First-principles data

With PET-OMAD-S (machine-learned potential), we obtain for a neutral Zn vacancy (site 1 of 4) in CdZnSeTe (space group P1) (32-atom cell, from the pure elements) an E<sub>f</sub> of 2.08 eV.
With optPBE-vdW, we obtain for a neutral Ge<sub>i</sub> center in Ge<sub>5</sub>Si<sub>2</sub>C (space group #35) (32-atom supercell, referenced to the pure elements) (remark: doubtful: it includes the strain energy of another functional's geometry) an E<sub>f</sub> of 2.33 eV.
Calculations on V<sub>3</sub>Si<sub>4</sub>Ge<sub>2</sub> (space group #5) with r2SCAN meta-GGA yield an enthalpy of formation of -0.32 eV atom⁻¹.
Calculations on a Ra<sub>Cs</sub> center in CsBF<sub>4</sub> (cesium tetrafluoroborate) (space group #62) (sublattice concentration 1/4) with r2SCAN meta-GGA yield a lattice constant a of 10.12 Å, a lattice constant b of 5.490 Å, a unit-cell edge length c of 7.548 Å, an average nearest-neighbor distance at the 17-coordinate dopant site of 3.517 Å and a ΔV<sub>atom</sub>/V<sub>atom</sub> of -1.879 %.
Calculations on an As<sub>P</sub> center in chalcopyrite cadmium germanium phosphide (sublattice concentration 1/16) with DD-r2SCANH yield a calculated largest spacing between adjacent energy levels near the Fermi level of 1.526 eV and a calculated E<sub>LUMO</sub> − E<sub>HOMO</sub> of 1.526 eV. In the lab, undoped CdGeP2 (I-42d) shows a band gap of 1.8 eV (77 K, direct, E parallel c, photoluminescence).
With r2SCAN+rVV10, we obtain for a Co<sub>Fe</sub> center in Fe<sub>3</sub>Ga (space group #223) (sublattice concentration 1/24) a DOS within ~0.4 eV of E<sub>F</sub> of 0.545 states/eV per atom, a spin polarization ratio near the Fermi energy of -30.03 %, a total magnetization of the cell of 59.82 Bohr magnetons and a maximum site-projected spin moment of 2.762 Bohr magnetons.
With GGA-PBEsol, we obtain for CaPd<sub>2</sub>Au<sub>4</sub> (space group #139) an elastic stiffness constant C<sub>33</sub> of 225.1 GPa, an elastic stiffness constant C<sub>44</sub> of 32.89 GPa, a ν<sub>H</sub> of 0.365, a longitudinal sound velocity v<sub>l</sub> (polycrystalline) of 3.729 km/s, a speed of sound (shear waves, polycrystal) of 1.720 km/s and an elastic Debye temperature θ<sub>D</sub> of 220.1 K.
With GGA-PBEsol, we obtain for NdN (neodymium nitride) (space group #225) a lattice constant a of 4.977 Å, a mass density of 8.526 g/cm³, a mean nearest-neighbour distance of 2.489 Å and a minimum interatomic distance of 2.489 Å. Experimentally, it has a = 5.14 Å (NaCl type) and a density of 7.69 g/cm³ (cubic, theoretical density).